* orthorhombic La₄SbO₄Cl (space group Cmmm): DFT-r2SCAN theoretical E_gap 2.13 eV
* monoclinic Cr₂AlGe₃ (110) (space group C2): DFT-r2SCAN surface energy γ 1.00 J/m²